Calculations on LaTi2PdRh in I4mm with DFT-LDA yield a heat of formation of -0.54 eV/atom.